DFT results

Calculations on the (11-20) surface of Zn3SSeTe (P3m1) (8.2 Å film) with PET-OMat-S (machine-learned potential) yield a specific surface energy of 0.2 J/m^2. With EAM (force field), we obtain for a (11-20)-oriented PdAu surface (R-3m) (film thickness 7.0 Å) a specific surface energy of 1.4 J/m^2.